First-principles data

Task: estimate the r²SCAN+D3(BJ) result for antimony on the selenium site (Sb(Se)) in TaHf2S4Se2 [P-1, triclinic] (substituted fraction x = 1/8).
Answer: substitutional energy 2.57 eV

Task: estimate the BEEF-vdW result for zinc on the magnesium site (Zn(Mg)) in double perovskite MoMgBa2O6 (substituted fraction x = 1/4).
Answer: substitutional energy 3.11 eV

Task: estimate the r²SCAN+rVV10 result for tin on the selenium site (Sn(Se)) (next to 1 Ti and 2 Zr) in ordered Zr0.5Ti0.5Se2 [P2/m, monoclinic] (substituted fraction x = 1/16).
Answer: substitutional energy 2.78 eV

Task: estimate the GGA-PBEsol result for silver on the platinum site (Ag(Pt)) (next to 2 Co, 4 Fe, 2 Ni and 4 Pt) in Ni5Pt5Co2Fe4 [Amm2, orthorhombic] (substituted fraction x = 1/10).
Answer: substitutional energy 1.15 eV

Q: What does MACE-MPA-0 (machine-learned potential) give for tellurium on the antimony site (Te(Sb)) (site 4 of 4) in ordered In0.75Al0.25Sb [R3m, rhombohedral] (substituted fraction x = 1/16)?
A: The substitutional energy is -0.33 eV.

Task: estimate the PET-OMat-S (machine-learned potential) result for Al substituting for Zn in ZnMn2Te4 [I41/amd] (1 in 4).
Answer: substitutional energy 0.05 eV

Task: estimate the r²SCAN+D3(BJ) result for selenium on the phosphorus site (Se(P)) (site 1 of 2) in In4P2AsSb [I-4, tetragonal] (substituted fraction x = 1/10) (remark: doubtful).
Answer: substitutional energy -0.11 eV

Q: What does GGA-PBEsol give for molybdenum on the chromium site (Mo(Cr)) (6-fold site) in AgCr3O8 [P-1, triclinic] (substituted fraction x = 1/9) (remark: doubtful: it relaxed to a cell whose proportions differ from the given one's by over 8%)?
A: The substitutional energy is 0.24 eV.

Task: estimate the GAM result for arsenic on the tellurium site (As(Te)) (next to 3 Hf) in a sheet of SnHf3Se6Te2 (substituted fraction x = 1/6) (remark: doubtful: it includes the strain energy of another functional's geometry).
Answer: substitutional energy 1.10 eV

Q: What does HSE give for selenium on the oxygen site (Se(O)) (3-fold site) in SnBi12O20 [I23, cubic] (substituted fraction x = 1/20)?
A: The substitutional energy is 1.97 eV.

Q: What does r²SCAN+rVV10 give for copper on the magnesium site (Cu(Mg)) (site 2 of 2) in Zn3CdMg2Te6 [P1, triclinic] (substituted fraction x = 1/4) (remark: doubtful: it includes the strain energy of another functional's geometry)?
A: The substitutional energy is 2.43 eV.

Q: What does r²SCAN give for V substituting for Ge in A15 Nb3Ge [Pm-3n] (1 in 8)?
A: The substitutional energy is 0.74 eV.